First-principles data

1. P4/mmm FePt (101)/Fd-3m LaRh$_2$ (111): r2SCAN+rVV10 work of separation W$_{sep}$ 3.16 J/m^2, d$_{min}$ (film–substrate) 2.52 Å, work function of FePt minus that of LaRh$_2$ 1.86 eV